First-principles data

When an m-Hf0.5Zr0.5O2 (010) slab in vacuum (P21/c, 6 cation layers) (alternating Hf/Zr layers, coverage of 2 HF per 27 Å² surface cell on each side) is calculated with HSE06 on r2SCAN+rVV10 geometries (remark: this method missed its lab check; sensitive to the arrangement of H; the k-mesh can miss a band edge), the ionisation energy (from the bulk band edge, mean of both faces) is 8.36 eV.